First-principles data

Task: estimate the PBEsol+U result for FeCaSi2O6 in C2/c (FM).
Answer: net moment 0.40 μB/atom

Task: estimate the GAM result for FeS2I in C2/m (+1.5% biaxial strain in the (001) plane).
Answer: net moment 0.00 μB/atom

Task: estimate the DFT-HSE06 result for InAlCr2Se6 in Cm (FM).
Answer: net moment 0.60 μB/atom

Q: What does DFT-PBEsol give for Co3Ti3Ge2Si in P-62m?
A: The net moment is 0.03 μB/atom.

Q: What does PBEsol+D3(BJ) give for CuCdZn2O4 in P3m1?
A: The net moment is 0.00 μB/atom.

Task: estimate the DFT-r2SCAN result for CoIr3 in I4/mmm.
Answer: net moment 0.66 μB/atom

Task: estimate the DFT (LDA) result for Au2U in Cmmm.
Answer: net moment 0.00 μB/atom

Q: What does DFT (LDA) give for RhCoCl6 in R-3 (under 3 GPa pressure)?
A: The net moment is 0.40 μB/atom.

Task: estimate the DFT-r2SCAN result for IrBaF6 in R-3m (+1.5% strain applied along the [11-20] axis).
Answer: net moment 0.12 μB/atom

Q: What does DFT-PBEsol give for L12 Pd3V?
A: The net moment is 0.31 μB/atom.

Task: estimate the rev-vdW-DF2 result for SnCoCu2 in F-43m (at the lattice parameters of Au2CoSn).
Answer: net moment 0.30 μB/atom

Task: estimate the WC result for AlGa4Fe in I4/mcm.
Answer: net moment 0.08 μB/atom

Task: estimate the DFT-HSE06 result for HoTlSe2 in R-3m.
Answer: net moment 1.00 μB/atom

Q: What does rVV10 give for VNi2Te6 in C2/m?
A: The net moment is 0.20 μB/atom.

Q: What does rev-vdW-DF2 give for VSe2 in P-3m1 (FM) (remark: doubtful)?
A: The net moment is 0.11 μB/atom.

Task: estimate the DFT-HSE06 result for Ta4CoW5 in P4/mmm (on the lattice of Ta4NbW5).
Answer: net moment 0.21 μB/atom

Q: What does DFT-PBEsol give for Sn3Fe3Cr2 in Pmmm?
A: The net moment is 1.27 μB/atom.

Q: What does DFT-PBEsol give for NpAs2 in Cmce?
A: The net moment is 1.20 μB/atom.

Q: What does DFT-PBEsol give for cubic Heusler GaMn3 (under 1.5 GPa pressure)?
A: The net moment is 0.01 μB/atom.
In experiments on GaMn3 (cubic D0_3, Fm-3m), the saturation moment per atom is 0.133 μB (film, 300 K, on V-buffered MgO, possible atomic disorder).

Q: What does WC give for Co2Al3 in I4/mmm?
A: The net moment is 0.19 μB/atom.

Task: estimate the MVS result for NpMn2Si2 in I4/mmm (remark: doubtful).
Answer: net moment 0.30 μB/atom

Task: estimate the DFT-r2SCAN result for MnRh2Al in P4/mmm.
Answer: net moment 1.08 μB/atom

Q: What does DFT-PBEsol give for MnIn3Cd2S8 in R-3m (at the lattice parameters of Mg2In3MnS8)?
A: The net moment is 0.29 μB/atom.

Q: What does DFT-r2SCAN give for Cu3V in P63/mmc (remark: not the ground state)?
A: The net moment is 0.63 μB/atom.

Task: estimate the DFT-PBEsol result for Ni4Pd2FeMn in Pmm2.
Answer: net moment 1.21 μB/atom

Task: estimate the DFT-PBEsol result for PbCo6Fe5 in Immm (at the lattice parameters of Fe5Co6Ga).
Answer: net moment 1.87 μB/atom

Q: What does DFT-PBEsol give for CrCaCl6 in R-3?
A: The net moment is 0.25 μB/atom.

Task: estimate the DFT (LDA) result for CrFe2ZnN in P4/mmm.
Answer: net moment 0.49 μB/atom

Task: estimate the DFT-HSE06 result for TlGdS2 in R-3m.
Answer: net moment 1.75 μB/atom

Q: What does vdW-DF-cx+SOC give for Al3Co4Ni2 in P-3m1?
A: The net moment is 0.46 μB/atom.

Q: What does DFT-PBEsol give for Rh5Co in P-3m1 (+1% biaxial strain in the (0001) plane)?
A: The net moment is 0.32 μB/atom.

Q: What does DFT (LDA) give for NpSi2 in C2/c (+2.4% strain applied along the [010] axis)?
A: The net moment is 0.00 μB/atom.